Computed values

With PET-OMat-S (machine-learned potential), we obtain for trigonal CoRu<sub>5</sub>Mo [P3m1, no. 156] an elastic constant C44 of 126.5 GPa and a Poisson's ratio (Hill average) of 0.278.

Calculations on a (110)-oriented slab of RuWTa<sub>4</sub> (thickness ~9 Å, Fe replacing the outermost Ru atoms) with HSE yield a density of states within about 0.2 eV of the Fermi level of 0.465 states/eV per atom.

With r2SCAN+D3(BJ), we obtain for triclinic MoTaS<sub>4</sub> [P1, no. 1] a density of states within about 0.4 eV of the Fermi level of 0.432 states/eV per atom.

With HSE, we obtain for monoclinic NbTiAlO<sub>6</sub> [Cc, no. 9] a calculated widest gap near the Fermi level of 4.866 eV and a calculated gap between filled and empty levels of 4.866 eV.

Calculations on monoclinic Cu<sub>2</sub>MgSiSSe<sub>3</sub>(010) surface [Cm, no. 8] (4.0 Å slab) with HSE12 yield a calculated band gap of 3.60 eV.

Calculations on Pb<sub>Al</sub> (4-fold site) in monoclinic TiAl<sub>4</sub>O<sub>8</sub> [C2/m, no. 12] (1 out of 12) with SCAN+rVV10 yield a net spin moment of the cell of 1 μB and a largest spin moment on one atom of 0.243 μB.

With HSE, we obtain for K$_{2}$CoSnO$_{4}$ [I$\bar{4}$] a calculated widest gap near the Fermi level of 2.386 eV, a calculated gap between filled and empty levels of 2.386 eV and a largest spin moment on one atom of 2.665 μB.

With GGA-PBEsol, we obtain for neutral Va<sub>F</sub> (3-fold site) in triclinic V<sub>2</sub>OF<sub>4</sub> [P-1, no. 2] (28-atom simulation cell, with respect to the elemental phases) (remark: doubtful: it relaxed to a cell whose proportions differ from the given one's by over 8%) a defect formation energy of 5.63 eV.

Calculations on rhombohedral Al<sub>4</sub>AgYGe<sub>2</sub>(10-10) surface [R-3m, no. 166] (6.1 Å slab) with r²SCAN yield a density of states within about 0.2 eV of the Fermi level of 0.401 states/eV per atom.

With GGA-PBEsol, we obtain for tetragonal CoSc<sub>4</sub>(101) surface [I4/m, no. 87] (5.9 Å slab) a density of states within about 0.2 eV of the Fermi level of 1.566 states/eV per atom.

With r²SCAN, we obtain for orthorhombic Ni<sub>3</sub>Co<sub>4</sub>(100) surface [Immm, no. 71] (6.1 Å slab) a density of states within about 0.2 eV of the Fermi level of 0.731 states/eV per atom, a spin polarisation near the Fermi level of -72.38 % and a largest spin moment on one atom of 2.105 μB.

With GGA-PBEsol, we obtain for hexagonal CoReSi [P-62m, no. 189] an energy of formation of -0.39 eV/atom.